DFT results

According to r2SCAN ΔSCF on r2SCAN+rVV10 geometries, a C atom (in C5H5Mg; bonded to H, 2 C and Mg; one of 5 alike) of the adsorbed product of the step O-H* + MgCp2 → O-Mg(C5H5)* + CpH on hydroxylated α-cristobalite SiO₂(101) (single silanols, 4.9 OH/nm²) (coverage 0.61 per nm²) (remark: not checked against measurements; the product may have lower forms) has a C 1s core-level shift (CLS) referenced to the C atom with H, 2 C and Mg neighbors in an isolated MgCp2 molecule of -0.39 eV, an initial-state part of the C 1s shift (relative to C bonded to H, 2 C and Mg in gaseous MgCp2) of 0.07 eV and a final-state (screening) part of the C 1s shift (relative to C bonded to H, 2 C and Mg in gaseous MgCp2) of -0.46 eV.